DFT results

a regular Si-Si bond with added H and F near the interface of SiO2 on Si0.75Ge0.25(001) strained to Si (1.6 Å from interface 1 on the Si0.75Ge0.25 side) was studied in DFT-HSE06 (remark: one site in one model; the passivant doesn't stay bonded at the defect; the defect moves or rebonds away from this site; not checked against measurements), where its binding energy (positive if bound) relative to free H and F atoms, charge +2 before and after equals 6.80 eV.
an O vacancy with added H and F near the interface of monoclinic HfO2(001) on amorphous SiO2 (m-HfO2 side of interface 1, defect-interface separation 0.2 Å) was studied in HISS (remark: one site in one model; not checked against measurements), where its binding energy (positive if bound) relative to free H and F atoms, charge +1 before and after equals 7.61 eV, its binding energy (positive if bound) relative to free H and F atoms, charge 0 before and after equals 8.85 eV, its binding energy (positive if bound) relative to free H and F atoms, charge -2 before and after equals 8.99 eV and its binding energy (positive if bound) relative to a free H atom and a free F atom (Fermi level at the CBM of monoclinic HfO2) equals 8.99 eV.
Within DFT-r2SCAN, an N vacancy with added H and F near the interface of Si3N4 on Si(001) (0.1 Å into the Si from interface 1) (remark: one site in one model; not checked against measurements) is found to have a binding energy (positive if bound) relative to free H and F atoms, charge +1 before and after of 9.00 eV, a binding energy (positive if bound) relative to free H and F atoms, charge 0 before and after of 8.74 eV, a binding energy (positive if bound) relative to free H and F atoms, charge -1 before and after of 8.28 eV, a binding energy (positive if bound) relative to a free H atom and a free F atom (Fermi level at the VBM of Si) of 9.00 eV, a binding energy (positive if bound) relative to a free H atom and a free F atom (Fermi level at mid-gap of Si) of 8.74 eV and a binding energy (positive if bound) relative to a free H atom and a free F atom (Fermi level at the CBM of Si) of 8.53 eV.